Simulation summary

With ωB97M-V//r²SCAN+rVV10, we obtain for the reaction O-GeH3* + O3 → O-GeH2(OOOH)* (oxidant's insertion; following O-H* + Ge2H6 → O-GeH3* + GeH4; the grafted Ge is bonded to one O of the surface; GeH3 = germyl) on α-cristobalite SiO2(101) with 4.9 Q3 silanols (single Si-OH) per nm² (1.63 nm² cell) (remark: not checked against measurements; one determinant describes ozone poorly) an Ea from the adsorbed state of 0.52 eV, a transition state energy with respect to the isolated reactants of 0.22 eV, a reverse barrier height Eb,rev of 3.54 eV and a maximum uphill energy along the reaction pathway, from any state to any later one of 0.52 eV.